(101̄0)-oriented 4H-silicon carbide surface, H-passivated thin film, t = 8.0 Å
functional: revPBE+D3(BJ)
ionization potential: 4.94 eV

(001)-oriented alpha-tin surface in Fd3̄m, H-passivated thin film, t = 8.2 Å
functional: DFT-PBEsol
ionization potential: 4.97 eV